First-principles data

According to r2SCAN+rVV10, ZrN (100) [Fm-3m] on a LiF (100) [Fm-3m] substrate has a minimum distance across the interface d_min of 2.25 angstrom and an interface dipole (ID) of 0.555 eV. At the r2SCAN+rVV10 level, Nb (100) [Im-3m] on a SrS (100) [Fm-3m] substrate shows a minimum distance across the interface d_min of 2.64 angstrom and an interface dipole (ID) of 1.60 eV. At the r2SCAN+rVV10 level, Au (111) [Fm-3m] on a Mg3Sb2 (0001) [P-3m1] substrate shows a minimum distance across the interface d_min of 2.63 angstrom and an interface dipole (ID) of 1.64 eV. According to r2SCAN+rVV10, Au (111) [Fm-3m] on a NdRhO3 (100) [Pnma] substrate has a minimum distance across the interface d_min of 2.18 angstrom and an interface dipole (ID) of 0.640 eV. At the r2SCAN+rVV10 level, Mo3B2 (110) [P4/mbm] on a ZnS (110) [F-43m] substrate shows a minimum distance across the interface d_min of 1.87 angstrom and an interface dipole (ID) of 0.717 eV. According to r2SCAN+rVV10, Fm-3m Cu(100) on Pnma CaSnO3(010) has a minimum distance across the interface d_min of 1.99 angstrom and an interface dipole (ID) of -0.0716 eV. According to r2SCAN+rVV10, I4/mmm In(001) on R-3m Ba2PCl(10-14) has a minimum distance across the interface d_min of 2.55 angstrom and an interface dipole (ID) of 1.54 eV. According to r2SCAN+rVV10, B6As (0001) [R-3m] on a SiC (111)A [F-43m] substrate, lattice match 3 has a minimum distance across the interface d_min of 2.00 angstrom. At the r2SCAN+rVV10 level, Ir (100) [Fm-3m] on a SrO (100) [Fm-3m] substrate shows a minimum distance across the interface d_min of 1.98 angstrom and an interface dipole (ID) of 2.82 eV. According to r2SCAN+rVV10, NbSi2 (10-10) [P6222] on a Ge (110) [Fd-3m] substrate, lattice match 2 has a minimum distance across the interface d_min of 2.49 angstrom and an interface dipole (ID) of -1.06 eV. At the r2SCAN+rVV10 level, ZrGe2 (021) [Cmcm] on an Ag2BaS2 (0001) [P-3m1] substrate shows a minimum distance across the interface d_min of 2.50 angstrom and an interface dipole (ID) of 0.221 eV. According to r2SCAN+rVV10, Ba2Nb5O9 (001) [P4/mmm] on a C (110) [Fd-3m] substrate, lattice match 3 has a minimum distance across the interface d_min of 2.14 angstrom. According to r2SCAN+rVV10, NdCd (100) [Pm-3m] on a NaCl (100) [Fm-3m] substrate has a minimum distance across the interface d_min of 2.93 angstrom and an interface dipole (ID) of 1.20 eV. According to r2SCAN+rVV10, Fm-3m Ag(111) on F-43m GaP(111)B has a minimum distance across the interface d_min of 2.58 angstrom and an interface dipole (ID) of -1.25 eV. According to r2SCAN+rVV10, Ti (10-10) [P63/mmc] on a HfSiO4 (110) [I41/amd] substrate has a minimum distance across the interface d_min of 2.14 angstrom and an interface dipole (ID) of -0.157 eV. According to r2SCAN+rVV10, Sb2Te (0001) [P-3m1] on a SnO2 (101) [P42/mnm] substrate has a minimum distance across the interface d_min of 2.39 angstrom and an interface dipole (ID) of -1.66 eV. According to r2SCAN+rVV10, MgB2 (0001) [P6/mmm] on a SrO (100) [Fm-3m] substrate has a minimum distance across the interface d_min of 1.36 angstrom and an interface dipole (ID) of 3.41 eV. According to r2SCAN+rVV10, I4/m Ti5Se4(100) on P63mc AlN(11-20) has a minimum distance across the interface d_min of 2.04 angstrom and an interface dipole (ID) of -0.282 eV. At the r2SCAN+rVV10 level, Ta2N (0001) [P-31m] on a LaBr3 (10-10) [P63/m] substrate shows a minimum distance across the interface d_min of 2.44 angstrom and an interface dipole (ID) of 0.0912 eV. At the r2SCAN+rVV10 level, ZrTe (11-20) [P-6m2] on a NaCl (100) [Fm-3m] substrate shows a minimum distance across the interface d_min of 2.74 angstrom and an interface dipole (ID) of 1.84 eV. According to r2SCAN+rVV10, Ta (111) [Im-3m] on a Ge (111) [Fd-3m] substrate, lattice match 2 has a minimum distance across the interface d_min of 2.51 angstrom and an interface dipole (ID) of -0.919 eV. At the r2SCAN+rVV10 level, Ta2C (0001) [P-3m1] on a C (111) [Fd-3m] substrate, lattice match 2 shows a minimum distance across the interface d_min of 2.19 angstrom. At the r2SCAN+rVV10 level, Ru (0001) [P63/mmc] on a Ba3As2O8 (0001) [R-3m] substrate shows a minimum distance across the interface d_min of 2.17 angstrom and an interface dipole (ID) of 3.44 eV. At the r2SCAN+rVV10 level, P42/nmc ZrO2(100) on Cmm2 V2MoO8(010) shows a minimum distance across the interface d_min of 2.00 angstrom and an interface dipole (ID) of -1.27 eV. According to r2SCAN+rVV10, NiSi (011) [Pnma] on a GeO2 (101) [P42/mnm] substrate, lattice match 2 has a minimum distance across the interface d_min of 1.62 angstrom and an interface dipole (ID) of -0.470 eV. At the r2SCAN+rVV10 level, Fm-3m Rh(110) on P63mc AlN(11-20) shows a minimum distance across the interface d_min of 2.06 angstrom and an interface dipole (ID) of 0.105 eV. At the r2SCAN+rVV10 level, Co2Si (101) [Pnma] on an AlSb (111)B [F-43m] substrate, lattice match 2 shows a minimum distance across the interface d_min of 2.29 angstrom and an interface dipole (ID) of -0.150 eV. At the r2SCAN+rVV10 level, LaS (100) [Fm-3m] on a CoGe2 (110) [Cmce] substrate shows a minimum distance across the interface d_min of 2.20 angstrom and a contact potential difference (CPD) of -2.51 eV. At the r2SCAN+rVV10 level, P63/mmc Lu(0001) on R-3c Al2O3(0001) shows a minimum distance across the interface d_min of 2.30 angstrom and an interface dipole (ID) of 1.07 eV. According to r2SCAN+rVV10, C (0001) [P63/mmc] on a TlF3 (010) [Pnma] substrate has a minimum distance across the interface d_min of 2.81 angstrom and an interface dipole (ID) of -2.99 eV. According to r2SCAN+rVV10, In (101) [I4/mmm] on a BP (111)A [F-43m] substrate, lattice match 3 has a minimum distance across the interface d_min of 2.32 angstrom and an interface dipole (ID) of -1.91 eV. According to r2SCAN+rVV10, GaN (0001)A [P63mc] on a MgO2H2 (0001) [P-3m1] substrate, lattice match 2 has a minimum distance across the interface d_min of 1.98 angstrom.